When AcPbO2Cl (space group I4mm, #107) is calculated with r2SCAN+rVV10, the electron occupation of the 5f subshell per actinium atom is 0.5, the Ac 5f-band center vs. VBM (occupied states) is -2.19 eV, the electron occupation of the 2p subshell per oxygen atom is 4.8, the O 2p-band center vs. VBM (occupied states) is -1.57 eV, the electron occupation of the 3p subshell per chlorine atom is 5.4 and the Cl 3p-band center vs. VBM (occupied states) is -2.69 eV.

We ran r2SCAN on Rb3ScSi2O7 (space group P63/mmc) and found that its electron occupation of the 4p subshell per rubidium atom is 5.9, its Rb 4p-band center vs. VBM (occupied states) is -9.07 eV, its electron occupation of the 3d subshell per scandium atom is 1.2, its Sc 3d-band center vs. VBM (occupied states) is -2.82 eV, its electron occupation of the 3p subshell per silicon atom is 0.9 and its Si 3p-band center vs. VBM (occupied states) is -4.01 eV.

We ran r2SCAN on ZnAg2Y6 (space group Immm, #71) and found that its electron occupation of the 4d subshell per yttrium atom is 2.1, its E_F-referenced center of mass of the occupied Y 4d partial DOS is -1.22 eV, its electron occupation of the 4d subshell per silver atom is 9.7, its E_F-referenced center of mass of the occupied Ag 4d partial DOS is -5.47 eV, its electron occupation of the 3d subshell per zinc atom is 9.9 and its E_F-referenced center of mass of the occupied Zn 3d partial DOS is -6.96 eV.

We ran r2SCAN on La2Cu3In (space group Fmmm) and found that its electron occupation of the 5d subshell per lanthanum atom is 2.2, its E_F-referenced center of mass of the occupied La 5d partial DOS is -2.06 eV, its electron occupation of the 4f subshell per lanthanum atom is 0.2, its E_F-referenced center of mass of the occupied La 4f partial DOS is -1.51 eV, its electron occupation of the 3d subshell per copper atom is 9.7 and its E_F-referenced center of mass of the occupied Cu 3d partial DOS is -3.02 eV.

When Ag6W3O20Te4 (space group C2/c, #15) is calculated with r2SCAN, the electron occupation of the 5p subshell per tellurium atom is 1.9, the Te 5p-band center vs. VBM (occupied states) is -4.90 eV, the electron occupation of the 2p subshell per oxygen atom is 4.9 and the O 2p-band center vs. VBM (occupied states) is -3.46 eV.

When Pd12Sn3Te (space group P4/mmm) is calculated with r2SCAN, the electron occupation of the 4d subshell per palladium atom is 9.4, the E_F-referenced center of mass of the occupied Pd 4d partial DOS is -2.95 eV, the electron occupation of the 5s subshell per tin atom is 1.4, the E_F-referenced center of mass of the occupied Sn 5s partial DOS is -7.88 eV, the electron occupation of the 5p subshell per tin atom is 2.4 and the E_F-referenced center of mass of the occupied Sn 5p partial DOS is -4.51 eV.

When C5H3AgO3 (space group P2_1/c, #14) is calculated with r2SCAN+rVV10, the electron occupation of the 2p subshell per oxygen atom is 4.5 and the O 2p-band center vs. VBM (occupied states) is -4.86 eV.

When vacancy-ordered double perovskite cesium tin(IV) chloride (space group Fm-3m, #225) is calculated with r2SCAN+rVV10, the electron occupation of the 5p subshell per cesium atom is 6.0, the Cs 5p-band center vs. VBM (occupied states) is -5.60 eV, the electron occupation of the 5s subshell per tin atom is 1.0, the Sn 5s-band center vs. VBM (occupied states) is -7.45 eV, the electron occupation of the 5p subshell per tin atom is 1.8 and the electron occupation of the 3p subshell per chlorine atom is 5.5.

We ran r2SCAN on In8GaBi2 (space group C2/m) and found that its electron occupation of the 5s subshell per indium atom is 1.3, its E_F-referenced center of mass of the occupied In 5s partial DOS is -4.80 eV, its electron occupation of the 5p subshell per indium atom is 1.7, its E_F-referenced center of mass of the occupied In 5p partial DOS is -3.46 eV, its electron occupation of the 4s subshell per gallium atom is 1.2 and its E_F-referenced center of mass of the occupied Ga 4s partial DOS is -5.89 eV.

We ran r2SCAN on HfMo2 (space group P63/mmc) and found that its electron occupation of the 5d subshell per hafnium atom is 2.8, its E_F-referenced center of mass of the occupied Hf 5d partial DOS is -1.75 eV, its electron occupation of the 4d subshell per molybdenum atom is 5.2 and its E_F-referenced center of mass of the occupied Mo 4d partial DOS is -2.32 eV.

We ran r2SCAN+rVV10 on C5H8N4O (space group P21/c) and found that its electron occupation of the 2p subshell per carbon atom is 2.5, its C 2p-band center vs. VBM (occupied states) is -5.47 eV, its electron occupation of the 1s subshell per hydrogen atom is 0.5, its H 1s-band center vs. VBM (occupied states) is -6.62 eV, its electron occupation of the 2p subshell per oxygen atom is 4.7 and its O 2p-band center vs. VBM (occupied states) is -3.25 eV.

We ran r2SCAN on AgPt4La2Ge3 (space group P-4m2, #115) and found that its electron occupation of the 5d subshell per lanthanum atom is 2.0, its E_F-referenced center of mass of the occupied La 5d partial DOS is -2.82 eV, its electron occupation of the 4f subshell per lanthanum atom is 0.2, its E_F-referenced center of mass of the occupied La 4f partial DOS is -2.17 eV, its electron occupation of the 5d subshell per platinum atom is 9.0 and its E_F-referenced center of mass of the occupied Pt 5d partial DOS is -3.61 eV.